We ran r²SCAN+rVV10 on a two-dimensional (2D) nanosheet of CdI2-type hafnium diselenide (2L) and found that its VBM depth below vacuum is 5.8 eV.